Simulation summary

When Re solute at the Σ9(114)[1-10] STGB in bcc Mo (optimal segregation site, A = 0.84 nm² per solute atom) is calculated with r2SCAN meta-GGA, the minimum Re-Mo distance from the solute is 2.54 angstrom, the Q_Bader(Re solute) is -0.96 e and the Voronoi cell volume of the Re solute is 14.8 Å3.